Calculated properties

According to HSE06 on r2SCAN geometries, an O atom (bonded to 1 In, 1 Ga and 1 Zn; 3.49 Å from the defect) at interstitial H (charge -1; as H on metal; nearest metals Zn at 1.7 Å, Zn at 1.7 Å, Zn at 2.6 Å, Zn at 2.8 Å and Zn at 3.3 Å) in InGaZnO4 (amorphous) (remark: such values missed their lab check; a learned potential made the glass; usually not the lowest form at this charge; includes a lasting rearrangement of the glass) has a nuclear quadrupole coupling constant C_Q of ¹⁷O of 5.13 MHz.